Computed values

orthorhombic TiSi (titanium monosilicide) (#62) by optB86b-vdW on r2SCAN geometries → formation energy -0.77 eV per atom [experimental value: TiSi (orthorhombic, Pnma): formation enthalpy -39.2 kcal/mol]
adsorbate-free Mo(110), band of the C-H stretch of CH bonded to two C and Mo (2 modes per cell) at the reacting site after the step C5H5* → C5H4* + H* (earlier: Cp is adsorbed alone), 1.1 nm² surface cell by r2SCAN+rVV10 (remark: the product may have lower forms) → mean length of the stretching bonds 1.083 Å, Cartesian force constant between the bond's two atoms (along the bond) 33.4 eV/Å²
gas-phase ligand exchange Ni(tmeda)Cl2 + SiH2I2 → Ni(tmeda)ClI + SiH2ClI, tmeda: tetramethylethylenediamine by ωB97X-D3(BJ) → Ni-I distance (new bond in the first product) 2.52 Å, Ni-I Mayer bond order (new bond in the first product) 0.90, Hirshfeld charge on the Ni in the first product 0.24 e, Si-Cl distance (new bond in the second product) 2.04 Å, Si-Cl Mayer bond order (new bond in the second product) 1.18, Hirshfeld charge on the Si in the second product 0.30 e
amorphous HfO2 on monolayer WSe2, W atom (bonded to 1 H at 2.05 Å and 5 Se at 2.50 to 2.53 Å; bonded to the added H; 3.1 Å into the monolayer WSe2 from the other interface) at a Se vacancy with added 2 H (charge +2; 1.3 Å into the monolayer WSe2 from the interface) in a stack by r2SCAN ΔSCF on HSE06+D3(BJ) geometries (remark: atoms' shifts narrowly missed their lab check; one small model of the interface) → core-level W 4f binding-energy shift (relative to the same atom without the defect) 0.60 eV
amorphous oxide of In and Zn in the atomic ratio 2:1, Zn atom (bonded to 4 O at 1.89 to 2.04 Å), quenched structure 5, no defects by DFT-r2SCAN (remark: such values missed their lab check; a learned potential made the glass) → quadrupole coupling C_Q of ⁶⁷Zn 43.8 MHz, field-gradient asymmetry η 0.53
α-cristobalite SiO2(101) with 4.9 single silanols per nm², reaction La-O-H* + SiH3(NiPr2) → La-O-SiH3* + HNiPr2 (next cycle's ligand exchange; following O-H* + LaCp3 → O-La(C5H5)2* + CpH and then O-La(C5H5)2* + H2O → O-La(C5H5)(OH)* + CpH and then O-La(C5H5)(OH)* + H2O → O-La(OH)2* + CpH; the grafted La is bonded to two O and two OH of the surface), 1.63 nm² cell by r2SCAN+rVV10 (remark: the reference surface relaxed to a lower form; the starting fragment isn't quite the equation's) → change in the cell's outward dipole (after the step, with any gaseous product gone, from the surface before the step) -0.10 e Å
wurtzite aluminum nitride, defect pair of a zinc atom occupying an aluminum lattice site and a nitrogen monovacancy, charge -1, spin 1/2, about Cs symmetry, nucleus: N with 4 Al at 1.87 to 1.91 Å, 4.84 Å from the atom with the most spin, mean of 2 alike by PBEsol on HSE06 geometries → isotropic ¹⁴N hyperfine coupling a 16.0 MHz, axial ¹⁴N hyperfine coupling b (A∥ = a + 2b) 1.50 MHz, quadrupole coupling eQVzz/h of ¹⁴N 0.16 MHz, net spin on the atom (in its Voronoi cell) 0.039 electrons
non-crystalline In–Ga–Zn oxide with [In]:[Ga]:[Zn] = 5:1:3, O atom (bonded to 2 In and 2 Zn at 1.98 to 2.35 Å), quenched structure 5, no defects by HSE06 on r2SCAN geometries (remark: such values missed their lab check; a learned potential made the glass) → quadrupole coupling C_Q of ¹⁷O 3.09 MHz
product complex of the gas-phase ligand exchange ScCp2Cl + GeH4 → ScHCp2 + GeH3Cl, in the singlet electronic state by ωB97X-D3(BJ) → entropy at 298 K and 1 bar relative to the separated reactants -156.5 J/(mol K), Sc-Ge distance (additional bond between the two reactants) 2.89 Å, Sc-Ge Mayer bond order (additional bond between the two reactants) 0.42, Sc-H distance (additional bond between the two reactants) 2.00 Å, Sc-H Mayer bond order (additional bond between the two reactants) 0.32, total Hirshfeld charge on the first reactant's atoms -0.01 e
amorphous oxide of Ga and Zn in the atomic ratio 1:2, O atom (neighbours Ga at 1.77 Å (which has 3 O), Zn at 1.98 Å (4 O), Zn at 2.04 Å (4 O); 3.35 Å from the defect) at an O vacancy (charge +2; the missing O was bonded to 1 Ga and 2 Zn; nearest metals Zn at 1.7 Å, Ga at 2.6 Å, Zn at 3.1 Å, Zn at 3.2 Å and Ga at 3.3 Å) by r2SCAN with a full core hole (remark: such values missed their lab check; a learned potential made the glass) → shift of the onset of the O K-edge absorption (relative to the same atom without the defect) -1.30 eV, shift of the centroid of the O K-edge absorption (relative to the same atom without the defect) -0.30 eV
orthorhombic TiSi2 (titanium disilicide) (#63), Br bound to the Ti vacancy, bromine with 8 Si in its first coordination shell by PBEsol on rescaled r2SCAN geometries (remark: not checked against measurements; the lowest interstitial has a host atom off its site, which may take a high barrier to reach) → binding energy of interstitial Br to the vacancy (positive if they attract, without zero-point energy) 3.54 eV, binding energy of interstitial Br to the vacancy (positive if they attract, with zero-point energy from r2SCAN) 3.54 eV
tetragonal stannous oxide, defect pair of a fluorine atom occupying an oxygen lattice site and an oxygen monovacancy, charge state +1 by DFT-r2SCAN (remark: such values missed their lab check, which had only other elements) → initial-state Sn 3d binding-energy shift from the perfect crystal (mean over 2 atoms 1.8 Å from the defect's centre) 0.34 eV, initial-state Sn 3d binding-energy shift from the perfect crystal (mean over 2 atoms 3.3 Å from the defect's centre, the lower in value of 2 sorts there) 0.29 eV, initial-state Sn 3d binding-energy shift from the perfect crystal (mean over 2 atoms 3.3 Å from the defect's centre, the higher in value of 2 sorts there) 0.38 eV